r2SCAN+rVV10 run on bare m-HfO2(-111) with adsorbed SOCl2, coverage 0.76 per nm², intact (remark: partly dissociated, with a bond stretched by over 18%; at best metastable, as a reacted form is lower in r2SCAN+rVV10) finished: shortest Cl_ads–Hf_surf bond distance = 2.57 Å, shortest O_ads–Hf_surf bond distance = 2.36 Å, shortest S_ads–O_surf bond distance = 1.57 Å, largest S-Cl bond length change, adsorbed minus free molecule = 0.490 Å, largest S-O bond length change, adsorbed minus free molecule = 0.029 Å
rev-vdW-DF2 run on CH3Cl adsorbed on Hf/N-terminated HfN(100) finished: smallest bond length between Cl of the adsorbate and Hf of the surface = 2.76 Å, maximum C–H bond distance in the adsorbate = 1.10 Å, internal C-Cl bond length of the adsorbate = 1.83 Å